compound & space group & system & method & remark & result \\
\hline
Al3GaB2N6 & Cm, monoclinic & neutral interstitial aluminum, 36-atom cell, from the pure elements & PET-OMat-S (machine-learned potential) & - & defect formation enthalpy ΔHf 1.4 eV \\
CoFe2Mn(010) & Cmmm, orthorhombic & 3.9 Å film & PET-OMat-S (machine-learned potential) & - & surface energy 2.4 J/m^2 \\
InPt5Si & P4/mmm, tetragonal & - & LDA & - & cell parameter a 3.929 Å; cell parameter along the c axis 7.012 Å \\
GaAlY2O6 & R-3, rhombohedral & - & WC & - & electron effective mass m* 1.88 m_e \\
Cd8S4Se3Te & Pm, monoclinic & neutral selenium vacancy (site 1 of 3), 32-atom cell, from the pure elements & r²SCAN & doubtful: it includes the strain energy of another functional's geometry & defect formation enthalpy ΔHf 3.4 eV \\
Mg5Zn2O7 & R-3m & Al substituting for Mg (site 3 of 3), 20% Al & PBEsol & - & average of the 6 shortest interatomic distances from the doping site 2.003 Å; ΔV/V (per-atom volumes) 10.41 % \\
NbTaScYO8 & P2, monoclinic & - & MS2 & doubtful: it includes the strain energy of another functional's geometry & E_form -3.2 eV per atom \\
Cd2PCl & - & (11-20)-oriented film, about 9 Å thick (on the ordered crystal's own axes), with Bi for the outermost P & HSE06@PBE & - & calculated min. direct gap 1.352 eV \\
Zn5MgO6(10-10) & P31m, trigonal & 4.9 Å film & HSE06@PBE & - & CBM depth below vacuum 4.1 eV \\
K3CsCl4(11-20) & R-3m, rhombohedral & 11.6 Å film & PBE & - & surface energy 0.2 J/m^2 \\
Ni3Al5 & C2/m & Fe substituting for Ni (site 2 of 2), 8.33% Fe & PBEsol & - & cell parameter a 9.314 Å; b-axis length 5.421 Å; cell parameter along the c axis 4.400 Å; average of the 12 shortest interatomic distances from the doping site 2.637 Å; ΔV/V (per-atom volumes) 0.068 % \\
ZrHfSi4(100) & Pmma, orthorhombic & 7.3 Å film & PBE & - & surface energy 1.5 J/m^2 \\